| crystal | space group | system | functional | remark | result |
|---|---|---|---|---|---|
| gas-phase addition TS for MoO2Br2 + HCHO → Mo(HCOO)(OH)Br2 | - | singlet path, step 1 of 2 | ωB97X-D3(BJ) | - | magnitude of the imaginary wavenumber 427 cm^-1; d(Mo–O) of the additional bond between the reactants 2.14 Å; Mayer bond order (MBO) of the additional Mo–O bond linking the reactants 0.54; d(O–C) of the additional bond between the reactants 1.86 Å; Mayer bond order (MBO) of the additional O–C bond linking the reactants 0.37; net Hirshfeld charge on the first reactant moiety -0.04 e |
| Mo(110) (clean) | - | band of the symmetric Mo-F stretch of F bonded to three Mo (one mode per cell) at the reacting site before the step F* + H* → HF (earlier: HF dissociates at a bond to H), 1.1 nm² cell | DFT-PBEsol | - | mean length of the bonds involved in the stretch 2.208 Å |
| SiO(ads) on NiSi2(111) with Si termination | - | - | rev-vdW-DF2 | this method missed its lab check | adsorbate binding energy (negative = attractive) -2.57 eV; E_form (ref. H2O(g), SiH4(g), H2(g)) -1.26 eV |
| Si-N bond scission by aqueous HF in SiF3-NHSi(OH)3 (a model cluster for Si3N4) | - | 3 further explicit waters, etchant at 1 mol/L, associative path | ωB97M-V/SMD//B3LYP-D4 | this method missed its lab check | ΔG(INT3, adduct) vs. separated reactants at 25 °C -53.3 kJ mol⁻¹; fourth transition-state free energy with respect to infinitely separated reactants (silicon–nitrogen bond cleavage, 25 °C) -17.7 kJ mol⁻¹; product-complex free energy at 25 °C, referenced to the free reactants -69.3 kJ mol⁻¹ |
| SiF2N(CH3)2 on Ru/Si-terminated RuSi(110) (CsCl prototype) | - | - | rev-vdW-DF2 | - | q_ads (Bader) 0.05 e; work function change upon adsorption at one adsorbate per 0.97 nm² -0.21 eV; highest harmonic wavenumber of the adsorbate 3027 cm^-1 |
| gas-phase reaction Y(OEt)3 + H2O → Y(OH)(OEt)2 + EtOH | - | - | PBE0-D3(BJ) | not checked against measurements; the saddle lies below the separated products; the reactants first form a complex; the barrier from the reactants' complex may be much higher | Δ‡H (one step, 298 K, from separated reactants) -81.2 kJ mol⁻¹; activation entropy at 298 K and 1 bar for a single step, relative to separated reactants -170 J/(mol K) |
| β-Si3N4(0001) (6.0 NH2/nm², 6.0 NH/nm²) | - | surface N atom (bonded to H and Si, and to 2 B of the adsorbate; donating an H bond to N; level with the adsorbate-free surface's top heavy atom) beside the adsorbed product of the step N-H* + B2H6 → N-B2H5* + H2, coverage 0.67 per nm² | PBEsol ΔSCF on r2SCAN+rVV10 geometries | its lab check passed, but had no case like this; the product may have lower forms | N 1s binding energy (referenced to the vacuum level of the adsorbate-free surface, calibrated to one measured line) 402.74 eV; E_B(N 1s) − E_B(substrate N 1s) 2.19 eV |
| step Si2H6* + Cl* → SiH3SiH2* + HCl* on Rh(111) with a preadsorbed Cl coverage of 4.0 nm⁻² | - | 1.01 nm² cell | r2SCAN+rVV10//rev-vdW-DF2 | the same calculation in rev-vdW-DF2 missed its lab check on clean surfaces' barriers; it may split as it lands; the path may rise further; only an estimate, as no saddle converged; the slab's lower magnetic state isn't used; further bonds break past the saddle; the top lies below the separated reactants or products | activation energy relative to the separately adsorbed reactants -0.02 eV |
| substitutional carbon defect (C_O) in a junction of orthorhombic Hf0.5Zr0.5O2 between two W(001) slabs | - | in the electrode's outer plane at interface 1, at a site bonded to 2 Hf + 1 W, 7.5×10¹³ per cm² | hybrid DFT (HSE06) | one site in one model; the defect moves or rebonds away from this site; only its sign was checked against measurements | electron barrier shift (positive for an increase in effective work function) 0.00 eV |
| Ge(100)-(2×1):H with one H bonded to each Ge of every dimer | - | band of the antisymmetric C-H stretch of CH3 bonded to N (the lower in wavenumber of 2 such; 9 modes per cell) at the reacting site after the step Ge-H* + Hf(NMe2)4 → Ge-Hf(NMe2)3* + HNMe2, 1.3 nm² cell | r2SCAN+rVV10 | the product may have lower forms | mean length of the bonds involved in the stretch 1.101 Å; Cartesian interatomic force constant along the bond 27.6 eV/Å² |
| amorphous indium-zinc oxide (2:1 In:Zn) | - | O atom (bonded to 3 In and 1 Zn; 3.90 Å from the defect) at an O vacancy holding two H (charge 0; as two H on metals; the missing O was bonded to 4 In; nearest metals In at 2.1 Å, In at 2.2 Å, In at 2.7 Å, In at 3.0 Å and In at 3.5 Å) | LAK on r2SCAN geometries | such values missed their lab check; a learned potential made the glass; the structure isn't a minimum in HSE06 | electric quadrupole coupling constant C_Q of the O-17 nucleus -2.67 MHz |
| Al7N8Sc | Cm | point defect Hf_Sc, an ordered alloy | r2SCAN with HSE06 band edges + a polaron self-interaction correction | such peaks were too low in GaN; this method missed its lab check on levels | PL band maximum ħω_max for radiative capture of a VBM hole in charge state 0 4.12 eV |